Computed values

Calculations on H interstitial in amorphous Sn-Zn-O (Sn:Zn = 1:2) (q = -1, O–H group with O–Zn = 1.89, 1.99 Å and H···O = 1.75 Å to the next O) with r2SCAN (remark: a learned potential made the glass; this method's wavenumbers just missed their lab check) yield a harmonic O–H stretch wavenumber of 3447 cm^-1, an O–H bond length of 0.977 Å and a Bader atomic charge of H of 0.62 e.

With r2SCAN, we obtain for interstitial H in a non-crystalline In-Ga-Zn mixed oxide (In:Ga:Zn = 2:1:2 by moles of metal) (charge state +1, H forms a hydroxyl on an O with two Zn neighbours (2.03, 2.20 Å) and one In (2.28 Å), nearest other O 2.09 Å from H) (remark: a learned potential made the glass; this method's wavenumbers just missed their lab check) a harmonic O–H stretch wavenumber of 3692 cm^-1, an O–H bond length of 0.968 Å and a Bader atomic charge of H of 0.58 e.

With r2SCAN, we obtain for H interstitial in amorphous Sn-Zn-O (Sn:Zn = 1:1) (q = -1, O–H group with O–Sn = 2.01, 2.20 Å and H···O = 1.81 Å to the next O) (remark: a learned potential made the glass; this method's wavenumbers just missed their lab check) a harmonic O–H stretch wavenumber of 3283 cm^-1, an O–H bond length of 0.990 Å and a Bader atomic charge of H of 0.65 e.